DFT results

crystal & symmetry & case & measured & theory & calculated bandgap [eV] \\
\hline
CuNOF$_4$ & I4cm, No. 108 & - & - & HSE06 & 4.11 \\
TeSe & P4/nmm, No. 129 & - & Se0.5Te0.5 (alloy, P3121): optical gap = 0.75 eV (approximate, nominal composition, optical absorption) & r²SCAN & 0.00 \\
Ir4Pt4BeSi3 & P-43m & - & - & r²SCAN & 0.00 \\
Pb3BiNiNb3O13 & Cc & - & - & HSE06 & 2.03 \\
BiInNi$_2$Th$_2$ & I$\bar{4}$2d, No. 122 & - & - & r²SCAN & 0.26 \\
Si15As11 & P2/m & - & - & HSE06 & 1.53 \\
SnTiO$_4$ & Cmm2, No. 35 & - & - & an optimally tuned hybrid with spin-orbit coupling & 4.06 \\
SrMg2Al2N4 & P4/m & - & - & G0W0 with spin-orbit coupling & 4.34 \\
CoS & P6$_3$mc, No. 186 & - & - & HSE06 & 2.53 \\
Zn$_2$Mg$_5$Se$_7$ & P3m1, No. 156 & - & - & HSE06 & 0.85 \\
MoK$_2$O$_2$F$_4$ & Cm, No. 8 & - & - & DD-r2SCANH with spin-orbit coupling & 7.61 \\
SiC & Cmc2$_1$, No. 36 & - & SiC (6H, P63mc): band gap = 3.03 eV (0 K, indirect) & GW (G0W0@r2SCAN) & 3.47 \\
TaReSi4 & F222 & - & - & HSE06 & 0.00 \\
In$_2$Cs$_2$O$_3$ & R32, No. 155 & - & - & r2SCAN+rVV10 & 1.77 \\
Ga$_8$Te$_7$Se$_5$ & Pm, No. 6 & - & - & HSE06 & 1.67 \\
AlSi$_3$C$_3$N & P3m1, No. 156 & spin-paired calculation & - & r²SCAN & 2.20 \\